First-principles data

Ga6Al2Se5S3 (P3m1)
functional: r2SCAN+D3(BJ)
calculated largest spacing between adjacent energy levels near the Fermi level: 1.344 eV
calculated E_gap (HOMO-LUMO): 1.344 eV

RaCd2P2 (P-3m1), Ge substituting for P, 1 in 12
functional: MGGAC
remark: doubtful: the moment doesn't fit the electron count, so bands are partly filled on this k-mesh
calculated largest spacing between adjacent energy levels near the Fermi level: 1.145 eV
calculated E_gap (HOMO-LUMO): 0.000 eV

strontium hafnium oxide (Cmcm)
functional: revTPSS
calculated largest spacing between adjacent energy levels near the Fermi level: 4.036 eV
calculated E_gap (HOMO-LUMO): 4.036 eV
measured: SrHfO3 (cubic perovskite, Pm-3m): band gap = 6.1 eV

platinous sulfide (P42/m), magnesium incorporated on the platinum sublattice (site 3 of 3), on 1 of 16 sublattice sites
functional: SCAN+rVV10
calculated largest spacing between adjacent energy levels near the Fermi level: 0.500 eV
calculated E_gap (HOMO-LUMO): 0.500 eV
measured: undoped PtS (P42/mmc): band gap = 0.64 eV (thermal gap)

ordered InTe0.25Se0.375S0.375, nitrogen incorporated on the selenium sublattice (site 3 of 3) in a sheet, on 1 of 6 sublattice sites
functional: DFT-LDA
calculated largest spacing between adjacent energy levels near the Fermi level: 0.795 eV
calculated E_gap (HOMO-LUMO): 0.219 eV

CaAg2GeF8 (Cmmm), neutral interstitial germanium, 24 atoms/cell
functional: DD-RSH-CAM
remark: doubtful
calculated largest spacing between adjacent energy levels near the Fermi level: 3.653 eV

B4P3As (Amm2), neutral boron vacancy (next to 1 As and 3 P), 32 atoms/cell
functional: optB86b-vdW+U
calculated largest spacing between adjacent energy levels near the Fermi level: 0.216 eV
calculated E_gap (HOMO-LUMO): 0.000 eV

hexagonal YGaO3 (P63cm), S substituting for O (site 3 of 4), 1 in 18
functional: HSE06 hybrid DFT
calculated largest spacing between adjacent energy levels near the Fermi level: 4.014 eV
calculated E_gap (HOMO-LUMO): 4.014 eV

ordered Mg0.4Hg0.2Zn0.4Te (Imm2), neutral interstitial mercury, 30 atoms/cell
functional: DD-r2SCANH
calculated largest spacing between adjacent energy levels near the Fermi level: 1.739 eV
calculated E_gap (HOMO-LUMO): 1.739 eV

Sr3PbTe4 (Pmmm), neutral lead vacancy, 32 atoms/cell
functional: HSE06 hybrid DFT
calculated largest spacing between adjacent energy levels near the Fermi level: 1.594 eV
cell spin magnetic moment: 2 μB
largest local spin magnetic moment μ_spin: 0.374 μB

Rb2NaAlH6 (Fm-3m)
functional: HISS
calculated largest spacing between adjacent energy levels near the Fermi level: 3.921 eV
calculated E_gap (HOMO-LUMO): 3.921 eV

RbKSe5 (Cm), neutral selenium vacancy (4-fold site), 28 atoms/cell
functional: HSE06 hybrid DFT
calculated largest spacing between adjacent energy levels near the Fermi level: 1.344 eV

Cu2HgGeS2Se2 (Fmm2)
functional: r2SCAN+rVV10
calculated largest spacing between adjacent energy levels near the Fermi level: 0.220 eV
calculated E_gap (HOMO-LUMO): 0.220 eV

Hf2N2O (I4/mmm), selenium incorporated on the nitrogen sublattice, on 1 of 10 sublattice sites
functional: DFT (PBEsol)
calculated largest spacing between adjacent energy levels near the Fermi level: 1.590 eV
calculated E_gap (HOMO-LUMO): 0.000 eV

Al3As2Sb (Pm), neutral Sb-on-As antisite (site 3 of 4), 48-atom cell
functional: HSE06 hybrid DFT
calculated largest spacing between adjacent energy levels near the Fermi level: 1.530 eV
calculated E_gap (HOMO-LUMO): 1.530 eV

CdZn3STe3 (Pmm2), neutral Cd vacancy, 32-atom cell
functional: r2SCAN+SOC
calculated largest spacing between adjacent energy levels near the Fermi level: 0.951 eV
calculated E_gap (HOMO-LUMO): 0.000 eV

Y3ScIn4N8 (Cm), cadmium incorporated on the indium sublattice (site 3 of 4), on 1 of 8 sublattice sites
functional: PBE0
calculated largest spacing between adjacent energy levels near the Fermi level: 1.451 eV
cell spin magnetic moment: 1 μB
largest local spin magnetic moment μ_spin: 0.276 μB

InGa2Al2N5 (Imm2), neutral In-on-Al antisite, 30-atom cell
functional: r2SCAN+rVV10
calculated largest spacing between adjacent energy levels near the Fermi level: 2.046 eV
calculated E_gap (HOMO-LUMO): 2.046 eV

La5GaTe8 (I-4), neutral lanthanum vacancy (site 1 of 2), 28 atoms/cell
functional: TASK
calculated largest spacing between adjacent energy levels near the Fermi level: 0.994 eV
calculated E_gap (HOMO-LUMO): 0.000 eV

K9Ba9Sb8Te (R3m), dopants on nearby sites
functional: r2SCAN+rVV10
calculated largest spacing between adjacent energy levels near the Fermi level: 0.941 eV
calculated E_gap (HOMO-LUMO): 0.000 eV

CsLiHgSe2 (C2/m), neutral interstitial cesium, 30 atoms/cell
functional: HSE06 hybrid DFT
calculated largest spacing between adjacent energy levels near the Fermi level: 2.666 eV
calculated E_gap (HOMO-LUMO): 0.000 eV

Sc2InN3 (Cmcm), tin incorporated on the indium sublattice, 12.5% Sn doping
functional: HSE06 hybrid DFT
calculated largest spacing between adjacent energy levels near the Fermi level: 1.729 eV
calculated E_gap (HOMO-LUMO): 0.000 eV

Fr5AgSb2 (R-3m), Sn substituting for Sb, 1 in 8
functional: HSE06 hybrid DFT
remark: doubtful
calculated largest spacing between adjacent energy levels near the Fermi level: 0.376 eV
calculated E_gap (HOMO-LUMO): 0.376 eV

KAgSiF6 (P312), magnesium incorporated on the silver sublattice, on 1 of 6 sublattice sites
functional: HSE06 hybrid DFT
calculated largest spacing between adjacent energy levels near the Fermi level: 2.793 eV
calculated E_gap (HOMO-LUMO): 1.506 eV
cell spin magnetic moment: 1 μB